{"formula": "KCo2SbCl8", "sg": "R-3", "xc": "r2SCAN+U+rVV10", "effective mass of electrons [m_e]": 12.00}
{"formula": "Mo2S2Se2Te2W", "sg": "P3m1", "xc": "r2SCAN+rVV10", "tungsten 5d occupation number per atom": 4.8, "normalized first moment of the occupied W 5d projected density of states about E_F [eV]": -4.37, "molybdenum 4d occupation number per atom": 5.4, "normalized first moment of the occupied Mo 4d projected density of states about E_F [eV]": -2.97, "tellurium 5s occupation number per atom": 1.8, "normalized first moment of the occupied Te 5s projected density of states about E_F [eV]": -11.54}
{"formula": "Ru-Ir-Pd compound RuIrPd2", "sg": "R3m", "xc": "r²SCAN", "Drude plasma frequency [eV]": 6.41, "√⟨v_F²⟩ [×10⁵ m/s]": 4.38, "product of resistivity and mean free path [×10⁻¹⁶ Ω m²]": 6.08, "smallest principal plasma frequency [eV]": 5.69, "ω_p,max [eV]": 6.74, "ρλ along the most favorable axis [×10⁻¹⁶ Ω m²]": 5.56}
{"formula": "Al2CrCuPt2Ti2", "sg": "P-4m2", "xc": "r²SCAN", "d_NN(Ti–Cr) [Å]": 2.61, "d_NN(Ti–Pt) [Å]": 2.61, "d_NN(Cr–Al) [Å]": 2.64, "d_NN(Cu–Al) [Å]": 2.64, "d_NN(Pt–Al) [Å]": 2.64}
{"formula": "BaNi2Zn9", "sg": "I41/amd", "xc": "r²SCAN", "DOS(E_F) [per eV per atom]": 0.56}
{"formula": "Rh-Pt-Bi compound RhPtBi2", "sg": "Pm", "xc": "r²SCAN", "Drude plasma frequency [eV]": 5.42, "√⟨v_F²⟩ [×10⁵ m/s]": 7.25, "product of resistivity and mean free path [×10⁻¹⁶ Ω m²]": 12.6, "smallest principal plasma frequency [eV]": 4.77, "ω_p,max [eV]": 6.27, "ρλ along the most favorable axis [×10⁻¹⁶ Ω m²]": 9.71}
{"formula": "Ce4PuO10 (cerium plutonium oxide)", "sg": "I4/mmm", "xc": "r2SCAN+U", "E_above_hull [meV/atom]": 1, "density [g/cc]": 7.99}
{"formula": "LaMgFe4", "sg": "F-43m", "xc": "r²SCAN", "net magnetization [μB per atom]": 1.55}